Computed values

DFT (r2SCAN) predicts that tetragonal Ca1 Nb1 Rh2 in P4/mmm, #123 has a 450 nm reflectance of 51 %, a 550 nm reflectance of 52 %, a 633 nm reflectance of 47 % and a 650 nm reflectance of 47 %. DFT (r2SCAN) predicts that TiNi9Ga2 in P4/mmm has a 450 nm reflectance of 61 %, a 550 nm reflectance of 64 %, a 633 nm reflectance of 70 % and a 650 nm reflectance of 71 %. DFT (r2SCAN) predicts that cubic Bi1 Pd6 Sc12 in Im3̄, #204 has a 450 nm reflectance of 44 %, a 550 nm reflectance of 54 %, a 633 nm reflectance of 52 % and a 650 nm reflectance of 52 %. DFT (r2SCAN) gives ScNiPt2 in I4/mmm a 450 nm reflectance of 54 %, a 550 nm reflectance of 56 %, a 633 nm reflectance of 54 % and a 650 nm reflectance of 54 %. DFT (r2SCAN) predicts that hexagonal Rh1 Ru2 Sc3 Sn3 in P6̄2m, #189 has a 450 nm reflectance of 51 %, a 550 nm reflectance of 45 %, a 633 nm reflectance of 47 % and a 650 nm reflectance of 45 %. DFT (r2SCAN) predicts that hexagonal Al1 Pd1 Pt1 Y1 in P6̄m2, #187 has a 450 nm reflectance of 40 %, a 550 nm reflectance of 47 %, a 633 nm reflectance of 64 % and a 650 nm reflectance of 66 %. DFT (r2SCAN) gives monoclinic Au8 Mg3 in C2/m, #12 a 450 nm reflectance of 54 %, a 550 nm reflectance of 73 %, a 633 nm reflectance of 80 % and a 650 nm reflectance of 81 %. DFT (r2SCAN) gives hexagonal Al6 Ge2 Ir1 in P6̄2m, #189 a 450 nm reflectance of 65 %, a 550 nm reflectance of 62 %, a 633 nm reflectance of 60 % and a 650 nm reflectance of 59 %. DFT (r2SCAN) predicts that tetragonal Ag1 Ga5 Mg4 in P4/mmm, #123 has a 450 nm reflectance of 78 %, a 550 nm reflectance of 69 %, a 633 nm reflectance of 69 % and a 650 nm reflectance of 69 %. DFT (r2SCAN) predicts that tetragonal Ag3 Ba2 La1 O6 in P4/mmm, #123 has a 450 nm reflectance of 14 %, a 550 nm reflectance of 9 %, a 633 nm reflectance of 12 % and a 650 nm reflectance of 13 %. DFT (r2SCAN) predicts that hexagonal Ag1 C1 Ti2 in P6₃/mmc, #194 has a 450 nm reflectance of 41 %, a 550 nm reflectance of 41 %, a 633 nm reflectance of 49 % and a 650 nm reflectance of 51 %. r²SCAN+rVV10 predicts that tetragonal Bi1 La1 Se1 in I4/mmm, #139 has a 450 nm reflectance of 35 %, a 550 nm reflectance of 38 %, a 633 nm reflectance of 32 % and a 650 nm reflectance of 34 %. DFT (r2SCAN) gives Sc2Ni3Al5 in Cmc21 a 450 nm reflectance of 51 %, a 550 nm reflectance of 54 %, a 633 nm reflectance of 53 % and a 650 nm reflectance of 53 %. DFT (r2SCAN) gives hexagonal Au1 Ge1 Pr1 in P6₃mc, #186 a 450 nm reflectance of 40 %, a 550 nm reflectance of 49 %, a 633 nm reflectance of 59 % and a 650 nm reflectance of 60 %. DFT (r2SCAN) gives tetragonal Pd1 Pt2 V1 in I4/mmm, #139 a 450 nm reflectance of 67 %, a 550 nm reflectance of 63 %, a 633 nm reflectance of 63 % and a 650 nm reflectance of 63 %. DFT (r2SCAN) predicts that monoclinic Au1 Ba2 Pd1 in P2₁/m, #11 has a 450 nm reflectance of 42 %, a 550 nm reflectance of 42 %, a 633 nm reflectance of 44 % and a 650 nm reflectance of 44 %. r²SCAN+rVV10 predicts that Sr2MgAg3Sb4 in P-4m2 has a 450 nm reflectance of 42 %, a 550 nm reflectance of 42 %, a 633 nm reflectance of 35 % and a 650 nm reflectance of 34 %. DFT (r2SCAN) predicts that orthorhombic Ru1 Sc2 Zr1 in Immm, #71 has a 450 nm reflectance of 49 %, a 550 nm reflectance of 51 %, a 633 nm reflectance of 54 % and a 650 nm reflectance of 53 %. DFT (r2SCAN) predicts that tetragonal Mn1 Ru2 V1 in P4/mmm, #123 has a 450 nm reflectance of 65 %, a 550 nm reflectance of 65 %, a 633 nm reflectance of 66 % and a 650 nm reflectance of 65 %. r²SCAN+rVV10 gives tetragonal K8 Sr1 Te6 in I4̄2m, #121 a 450 nm reflectance of 14 %, a 550 nm reflectance of 10 %, a 633 nm reflectance of 10 % and a 650 nm reflectance of 13 %. r²SCAN+rVV10 predicts that tetragonal Ag2 Al1 Se4 Zn1 in I4̄, #82 has a 450 nm reflectance of 17 %, a 550 nm reflectance of 13 %, a 633 nm reflectance of 11 % and a 650 nm reflectance of 10 %. DFT (r2SCAN) predicts that orthorhombic Co1 Pd1 Rh1 in Cmcm, #63 has a 450 nm reflectance of 70 %, a 550 nm reflectance of 68 %, a 633 nm reflectance of 69 % and a 650 nm reflectance of 70 %. DFT (r2SCAN) gives tetragonal Hf1 Mn1 Nb1 in I4mm, #107 a 450 nm reflectance of 62 %, a 550 nm reflectance of 57 %, a 633 nm reflectance of 58 % and a 650 nm reflectance of 58 %. DFT (r2SCAN) gives La2RhGe3 in P6/mmm a 450 nm reflectance of 42 %, a 550 nm reflectance of 51 %, a 633 nm reflectance of 48 % and a 650 nm reflectance of 49 %.